Simulation summary

GaVO4 [Cmcm], V on Ga's site, in the growth that favours it most by r2SCAN with HSE06 band edges => formation energy ΔEf with the Fermi level at the center of the bandgap 0.16 eV
Ga2 Na8 O7 [P21/c], magnesium-on-gallium substitution (Mg_Ga), Wyckoff position 4e (0.19, 0.72, 0.15), at the chemical potential limit most favorable to the defect by r2SCAN with HSE06 band edges (remark: further charges may be stable) => formation energy ΔEf with the Fermi level at the center of the bandgap 0.52 eV
wolframite InTaO4 [P2/c], Mg on In's site, in the growth that favours it most by r2SCAN with HSE06 band edges => formation energy ΔEf with the Fermi level at the center of the bandgap 0.16 eV
Mg4Nb2O9 [P-3c1], Cl on O's site, site 12g at 0.03 0.35 0.92, in the growth that favours it most by r2SCAN with HSE06 band edges => formation energy ΔEf with the Fermi level at the center of the bandgap 0.88 eV
monoclinic LaTaO4 [P21/c], W on Ta's site, in the growth that favours it most by r2SCAN with HSE06 band edges => formation energy ΔEf with the Fermi level at the center of the bandgap -0.84 eV
IGZO [Cmcm], gallium-on-indium antisite defect (Ga_In), under the most favorable growth conditions for the defect by r2SCAN with HSE06 band edges => formation energy ΔEf with the Fermi level at the center of the bandgap 0.64 eV
forsterite (Mg2SiO4) [Pnma], Si on Mg's site, site 4c at 0.22 0.25 0.49, in the growth that favours it most by r2SCAN with HSE06 band edges (remark: further charges may be stable) => formation energy ΔEf with the Fermi level at the center of the bandgap 1.30 eV
Ba2 N8 Si5 [Pmn21], potassium-on-barium substitution (K_Ba), lattice site 2a (0 0.14 0.37), growth environment most favourable for its incorporation by r2SCAN with HSE06 band edges (remark: further charges may be stable) => formation energy ΔEf with the Fermi level at the center of the bandgap 0.14 eV